Calculated properties

With ωB97M-V//ωB97X-D3(BJ), we obtain for the gas-phase dissociation Co(CO)(NO)(PMe3)⁺ → Co(CO)(PMe3)⁺ + NO (remark: not checked against measurements; spin-contaminated) a dissociation energy at 0 K of 0.81 eV. Calculations on the gas-phase dissociation SeCl(NHtBu)⁺ → Se(NHtBu)⁺ + Cl with ωB97M-V//ωB97X-D3(BJ) (remark: not checked against measurements; the ion is at best metastable) yield a dissociation energy at 0 K of 2.22 eV. Calculations on gas-phase ligand exchange between Ti(CH$_{3}$)Cl$_{3}$ and SiH(CH$_{3}$)$_{3}$ to form TiHCl$_{3}$ and Si(CH$_{3}$)$_{4}$ with ωB97X-D3(BJ) yield a ΔS‡(298 K, 1 bar) relative to separated reactants on the singlet surface of -191.8 J/(mol K) and a zero-point energy of the singlet transition state relative to the separated reactants of 11.4 kJ mol⁻¹. Calculations on O transfer from adsorbed HCHO to the Si/Ti-terminated C54-TiSi$_{2}$(131) surface (unit cell with a < b < c) to give CH$_{2}$* and O* with r²SCAN+rVV10//rev-vdW-DF2 (remark: not checked against measurements) yield an energy of reaction with all species adsorbed separately of -1.74 eV.